Q: What does r2SCAN+rVV10 give for the etch step *PH + HBr(g) → Br (on 1 Ga) + *PH-H (HBr splitting its H-Br bond; once the site has reacted with 1 HBr) on pristine GaP(110) surface (periodic surface cell, 1.25 nm² in area)?
A: The length of the newly formed P-H bond in the product is 1.41 Å.